With DFT-r2SCAN, we obtain for LaAlSe$_{2}$ (P2$_{1}$/m) an average Al-site bond length (first coordination sphere) of 2.427 Å.

Calculations on Al$_{4}$NP$_{2}$As (Cm) with DFT-r2SCAN yield an average Al-site bond length (first coordination sphere) of 2.226 Å.

With DFT-PBEsol, we obtain for ZnInAl$_{3}$ (Cm) an average Al-site bond length (first coordination sphere) of 2.721 Å.

With DFT-r2SCAN, we obtain for Al$_{6}$N$_{4}$PAs (P3m1) (in the unit cell of Ga$_{6}$N$_{4}$PAs) (remark: doubtful: the result may have an error that comes from the set-up or the analysis) an average Al-site bond length (first coordination sphere) of 2.070 Å.